bare cubic TaN(100), distorted, surface Ta atom (bonded to 5 N, and to Cl of the adsorbate; 0.6 Å below the adsorbate-free surface's top heavy atom; one of 3 alike) beside intact adsorbed SiCl4, coverage 0.65 per nm² by RPBE ΔSCF on r2SCAN+rVV10 geometries (remark: its lab check passed, but had no case like this; the thin slab distorts; the surface is metastable, as it has a lower form; partly dissociated, with a bond stretched by over 18%; the slab is probably too thin, so it may be 0.4 eV off; at best metastable, as a reacted form is lower) => Ta 4f7/2 chemical shift referenced to the substrate's own Ta 4f7/2 line -0.15 eV
a-Ta2O5 (4.7 OH/nm²), surface Ta atom (bonded to 5 O, and to Cl of the adsorbate; 1.9 Å below the adsorbate-free surface's top heavy atom) beside intact adsorbed HfCl4, coverage 0.79 per nm² by r2SCAN ΔSCF on r2SCAN+rVV10 geometries (remark: its lab check passed, but had no case like this; one small patch, and a learned potential made the glass; the surface is metastable, as it has a lower form; less sure for a transition metal in a compound) => Ta 4f7/2 chemical shift referenced to the substrate's own Ta 4f7/2 line -0.04 eV, initial-state part of BE(Ta 4f7/2) − BE(substrate Ta 4f7/2) -0.15 eV, Ta 4f7/2 final-state shift vs. the substrate line 0.11 eV